Simulation summary

When the CH3C(CH)NH2 adsorbate on the Al/Ni-terminated NiAl(110) facet is calculated with RPBE//rev-vdW-DF2 (remark: the same calculation in rev-vdW-DF2 missed its lab check), the energy of formation from CH4(g), NH3(g) and H2(g) is 4.21 eV. We ran HSE06 ΔSCF on r2SCAN+rVV10 geometries on an Al atom (bonded to O and 2 C, and to O of the surface) of intact adsorbed AlMe2(OiPr) on amorphous Al2O3 with 7.2 OH groups/nm² (adsorbate coverage of 0.90 per nm²) (remark: its lab check passed, but had no case like this; one small patch, and a learned potential made the glass; the surface is metastable, as it has a lower form; its calibration, in a metal, may not carry over; a bond of the surface opens) and found that its Al 2p3/2 XPS binding energy referred to the vacuum level of the surface before adsorption and calibrated to a single measured peak is 78.58 eV. When an O atom (bonded to 1 In and 2 Ga; 3.29 Å from the defect) at interstitial H (charge +1; as a hydroxyl; nearest metals Zn at 2.2 Å, Ga at 2.4 Å, In at 2.7 Å, Ga at 2.8 Å and In at 2.9 Å) in amorphous-phase InGaZnO4 is calculated with DFT-r2SCAN (remark: not checked against measurements; a learned potential made the glass; without the cell's charged background, about 0.2 eV higher per unit of positive charge; with the core hole its sign may differ), the initial-state oxygen 1s core-electron binding energy minus its mean value in the film without defects is 0.36 eV and the initial-state O 1s core-level binding energy shift relative to the same atom in the defect-free structure is 0.07 eV. We ran PBEsol on HSE06 geometries on interstitial H (charge +1; 1.6 Å into the amorphous Al2O3 from the interface; nearest its centre are H at 0.0 Å, O at 1.0 Å and O at 1.8 Å) in a stack of amorphous ZrO2 on amorphous Al2O3 (remark: atoms' shifts narrowly missed their lab check; one small model of the interface) and found that its defect-induced initial-state Al 2p CLS of a single atom at 3.4 Å from the centre of the defect is 0.31 eV, its defect-induced initial-state O 1s CLS of a single atom at 3.4 Å from the centre of the defect is 0.27 eV and its defect-induced initial-state O 1s CLS of a single atom at 3.5 Å from the centre of the defect is 0.48 eV. When substitutional Ti at the Al site 4.3 Å below the Al/Rh-terminated RhAl(110) surface is calculated with rev-vdW-DF2 (remark: this method missed its lab check on pure metals), the substitutional energy of Ti at the Al site (μ_Ti and μ_Al from the pure solids) is 0.33 eV. When gaseous AlOI⁺ (doublet, cation of: iodooxoaluminium) is calculated with ωB97X-D3(BJ), the Al Hirshfeld charge is 0.93 e, the O Hirshfeld charge is -0.15 e, the I Hirshfeld charge is 0.22 e, the Hirshfeld ρs(Al) is 0.07, the Hirshfeld ρs(O) is 0.93 and the Hirshfeld ρs(I) is 0.00. When the aqueous Si(OH)2F-F + OH⁻ reaction (Si-F bond broken) (extra explicit waters: 3, etchant: 1 M, mechanism: associative) is calculated with ωB97M-V/C-PCM//B3LYP-D4 (remark: this method missed its lab check; the change with temperature is unreliable), the decadic logarithm of the Eyring–Polanyi rate per bond in s⁻¹ at 80 °C with etchant at 1 mol dm⁻³ is 5.0. When SiBr3CH3* → SiBr2CH3* + Br* on the Si-terminated Mo3Si(110) surface is calculated with harmonic transition-state theory on optB88-vdW//rev-vdW-DF2 (remark: the same calculation in rev-vdW-DF2 missed its lab check on barriers; DFT didn't follow the whole path), the log10 of the reverse rate coefficient in s⁻¹ per surface site at 300 °C, for unit coverages of the reacting species is -0.8 and the log10 of the reactive sticking probability at 300 °C is -0.5. We ran DFT-r2SCAN on Zn migration by the vacancy mechanism in HfN in Fm-3m (on N's site, paired with a vacancy of N) and found that its Bader charge on Zn at the saddle point is -1.23 e, its μ(Zn) at the transition state is 0.0 μB, its transition-state relaxation volume is 16.2 Å^3 and its closest Zn-Hf contact in the saddle-point configuration is 2.21 Å. When the ferroelectric orthorhombic phase of HfO2 with 75% Zr on cation sites, the dopants filling neighbouring cation layers perpendicular to [100] one after another (Zr24Hf8O64 supercell, zero stress) is calculated with r2SCAN+rVV10 (remark: not checked against measurements), the Hill average of the bulk modulus, KH is 217 GPa and the modulus of rigidity (Hill average) is 113 GPa. We ran detailed balance with unit sticking on optB88-vdW//rev-vdW-DF2 on Hdmap adsorbed on Ni(111) (Hdmap: 1-dimethylamino-2-propanol) (remark: the same calculation in rev-vdW-DF2 missed its lab check on binding energies) and found that its log10 k_des(200 °C) in s⁻¹ is 5.1, its log10 k_des(300 °C) in s⁻¹ is 7.3 and its log10 k_des(400 °C) in s⁻¹ is 8.8. We ran ωB97M-V/SMD//B3LYP-D4 with 12 explicit outer waters on the solution-phase equilibrium [La(H2PO4)(H2O)8]²⁺ ⇌ [La(HPO4)(H2O)7]⁺ + H⁺ + H2O (solvent: water) (ligand, in any protonation state: phosphate) (remark: this method missed its lab check; the method's mean absolute error on like measurements is 1.6 log units) and found that its pKa (25 °C) is 2.9 and its ΔG°_rxn(25 °C) is 16.6 kJ/mol. When the Sb_Si substitutional defect at the (114) symmetric [1-10]-tilt grain boundary in C11b MoSi2 (1 solute atom per 0.81 nm²) is calculated with RPBE (remark: not checked against measurements; the fracture surfaces are metastable), the Rice-Wang ΔW_sep per solute, most favorable free-surface site on either side of the fracture (< 0 embrittling) is -2.01 eV. When polar o-ZrO2 with 9.38% of the cations replaced by Ni and 4.69% of the O sites left vacant as compensation (mechanically free, single Zr29Ni3O61 SQS, monodomain, long axis as 1, polarization as 3, sign of P taken from the fluorite reference) is calculated with r2SCAN+rVV10 (remark: not checked against measurements), the elastic stiffness coefficient c11 (Voigt notation) is 291 GPa, the elastic stiffness coefficient c22 (Voigt notation) is 357 GPa, the elastic stiffness coefficient c33 (Voigt notation) is 346 GPa, the elastic stiffness coefficient c23 (Voigt notation) is 121 GPa, the elastic stiffness coefficient c13 (Voigt notation) is 88 GPa and the elastic stiffness coefficient c12 (Voigt notation) is 122 GPa. We ran CCSD(T)//ωB97X-D3(BJ) on gaseous SiCl(SH) (name: chloro(sulfanyl)silicon) (remark: not checked against measurements) and found that its vertical ionization potential is 9.50 eV, its IP_ad is 9.10 eV, its E(neutral) − E(anion) with both at the neutral equilibrium geometry is 0.63 eV, its adiabatic electron affinity Eea is 0.95 eV and its vertical detachment energy of the anion is 1.50 eV. We ran ωB97M-V/C-PCM//B3LYP-D4 on the NH3-assisted Si-O hydrolysis step in aqueous etching of SiO2 (modeled by the Si(OH)3-OSi(OH)3 cluster) (extra explicit waters: 3, etchant: 1 M, mechanism: associative) (remark: this method missed its lab check) and found that its ΔG of the reactant complex vs. separated reactants (25 °C) is 2.2 kJ/mol, its Gibbs free energy difference ΔG at 25 °C of transition state 1 (Si-O formation accompanied by H transfer) with respect to the sum of the isolated reactants is 52.5 kJ/mol, its ΔG(INT) vs. separated reactants (adduct, 25 °C) is 40.9 kJ/mol, its Gibbs free energy of TS2 (Si–O bond cleavage) relative to the separated reactants at 25 °C is 55.7 kJ/mol and its Gibbs free energy of the product complex relative to the separated reactants at 25 °C is 20.8 kJ/mol. We ran rev-vdW-DF2 on the reaction Al(CH3)Cl* → AlCl* + CH3* on Mo(321) (remark: this method missed its lab check) and found that its activation energy (Ea) relative to the adsorbed reactant state is 0.20 eV. We ran BEEF-vdW on rev-vdW-DF2 geometries on an ordered monolayer of the thiol C6H5F9S (R-SH → RS* + ½ H2, R = 1H,1H,2H,2H-perfluorohexyl) on clean W(110) (2.83 molecules/nm², 1 per cell) (remark: this kind of calculation missed its lab check; such changes were mostly too negative) and found that its work function difference (coated minus uncoated) is -0.13 eV. We ran DFT-r2SCAN on a Zn atom (bonded to 4 O and 1 H; to 4 O without the defect; 1.86 Å from the defect) at an O vacancy holding two H (charge +2; as one H on metal and a hydroxyl; the missing O was bonded to 2 In and 1 Zn; nearest metals Zn at 1.9 Å, In at 2.0 Å, In at 2.3 Å, In at 3.2 Å and In at 3.4 Å) in amorphous In-Zn-O with In:Zn = 1:1 (remark: such values missed their lab check; a learned potential made the glass) and found that its nuclear quadrupole coupling constant C_Q of ⁶⁷Zn is 24.7 MHz and its EFG asymmetry parameter η is 0.57. We ran CCSD(T)//ωB97X-D3(BJ) on the metathesis reaction PtF6 + BH3 → PtHF5 + BH2F in the gas phase (remark: not checked against measurements; a large T1 diagnostic; a species has a lower, rearranged form; strong spin-orbit coupling is left out) and found that its 298 K reaction enthalpy is -237.2 kJ/mol. We ran TASK on interstitial H near the interface of amorphous HfO2 on amorphous SiO2 (0.4 Å into the amorphous SiO2 from interface 2, bonded to 1 O at charge +1, bonded to 1 Si at charge -1) (remark: one site in one model; shallow levels aren't counted; its depth differs with its charge) and found that its preferred charge state for a Fermi level at the valence band top of amorphous HfO2 is 1 e and its q(EF = E_CBM), a-HfO2 is -1 e. We ran CCSD(T)//ωB97X-D3(BJ) on the O⁻ + P(OH)⁺ ion-pair channel of gas-phase PO(OH) under electron impact (remark: not checked against measurements) and found that its thermodynamic threshold energy at 0 K is 14.13 eV. When the reaction Ru(dmbd)(CO)3 → Ru(dmbd)(CO)2* + CO (Ru(dmbd)(CO)3 = tricarbonyl(2,3-dimethylbutadiene)ruthenium) on β-Si3N4(0001) with 6.0 OH and 6.0 NH per nm² (1.50 nm² cell, gas at 10 Pa) is calculated with transition-state theory on r2SCAN+rVV10 (remark: this method missed its lab check on sticking probabilities; the slab has a lower form; with estimated vibrations), the Arrhenius parameter Ea for the rate constant from the adsorbed state at 250 °C is 1.53 eV, the log10 of the attempt frequency for reaction from the adsorbed state in s⁻¹ at 250 °C is 13.4, the common logarithm of the forward reaction rate coefficient (per second, from the adsorbed state) at 250 °C is -1.3, the base-10 logarithm of the reverse rate coefficient in s⁻¹ at 250 °C is 10.8 and the log10 of the reactive sticking coefficient at 250 °C is -14.0. When the B interstitial in 2H-tungsten diselenide in P6_3/mmc (Δμi = 0 for all elements, relative to the elemental phases) is calculated with DFT-HSE06 (remark: a lower state may be missing; not checked against measurements), the defect formation energy at mid-gap is 2.98 eV, the q minimizing the formation energy E_f(q) at EF = Eg/2 above the VBM is 0.00 e, the E_f(q = +1, EF = E_VBM) is 2.44 eV, the E_f(q = 0, EF = E_VBM) is 2.98 eV and the E_f(q = -1, EF = E_VBM) is 3.75 eV.